Simulation summary

At the r²SCAN level, intermetallic MoFe2Rh5 (#139) shows a spectral width of the indefinite-permittivity range of 0.00 eV and a mean imaginary dielectric constant ε₂ due to interband transitions at wavelengths of 800 to 2500 nm of 78.

At the r²SCAN level, SrPd4Bi2 (P42/mnm) shows a spectral width of the indefinite-permittivity range of 0.00 eV and a mean imaginary dielectric constant ε₂ due to interband transitions at wavelengths of 800 to 2500 nm of 42.